Calculated properties

We ran DD-RSH-CAM on a C atom occupying a Sb lattice site (C_Sb) in ordered AlSb0.5As0.5 [P-4m2] (ordered alloy) and found that its distance from the C atom to its nearest neighbour, Al (charge -1) is 2.03 Å and its displacement of the C atom from the lattice site (charge -1) is 0.01 Å.